[DFT (r2SCAN)] Ti₂IrAg (space group No. 123): frequency of the lowest Γ-point optical mode (negative values denote imaginary frequencies) = -81.47 cm-1
[DFT (LDA)] CuZnGaSe₃ (space group No. 8): frequency of the lowest Γ-point optical mode (negative values denote imaginary frequencies) = 59.87 cm-1
[HSE06+D3(BJ)] ordered Al₂Se₁.₅S₁.₅ (space group No. 8), +0.5% uniaxial deformation along [001]: frequency of the lowest Γ-point optical mode (negative values denote imaginary frequencies) = 55.64 cm-1
[DFT (r2SCAN)] SrBi₂O₄ (space group No. 12), using the CaBi₂O₄ cell parameters: frequency of the lowest Γ-point optical mode (negative values denote imaginary frequencies) = 64.53 cm-1, mean clamped-ion dielectric constant = 4.722, n_∞ (orientational average) = 2.173
[HSE06+D3(BJ)] SbSe (space group No. 164), using the SbS cell parameters: frequency of the lowest Γ-point optical mode (negative values denote imaginary frequencies) = 30.84 cm-1
[DFT-PBEsol] zinc-blende indium phosphide, sheared by +2.4% between the [110] and [001] axes: frequency of the lowest Γ-point optical mode (negative values denote imaginary frequencies) = 294.1 cm-1
[PET-OMat-S (machine-learned potential)] CsRb₂InCl₆ (space group No. 146): frequency of the lowest Γ-point optical mode (negative values denote imaginary frequencies) = 43.07 cm-1
[MACE-MPA-0+D3(BJ) (machine-learned potential)] In₂SnTeO₈ (space group No. 65), external pressure of 4 GPa: frequency of the lowest Γ-point optical mode (negative values denote imaginary frequencies) = 53.04 cm-1
[DFT (LDA)] AlBNAs (space group Pmm2): frequency of the lowest Γ-point optical mode (negative values denote imaginary frequencies) = 190.7 cm-1
[PET-MAD-S 1.6 (machine-learned potential)] Ti₃W₃Al₂C₄ (space group No. 156): frequency of the lowest Γ-point optical mode (negative values denote imaginary frequencies) = 55.45 cm-1
[DFT (r2SCAN)] ScAlF₆ (space group No. 225), using the YAlF₆ cell parameters: frequency of the lowest Γ-point optical mode (negative values denote imaginary frequencies) = 116.4 cm-1, mean clamped-ion dielectric constant = 1.980, n_∞ (orientational average) = 1.407, optical anisotropy Δn (n_e − n_o) = 0.000
[DFT (r2SCAN)] Sr₈Co₃Ru (space group No. 221), using the Sr₈RuIr₃ cell parameters (remark: doubtful): frequency of the lowest Γ-point optical mode (negative values denote imaginary frequencies) = -29.61 cm-1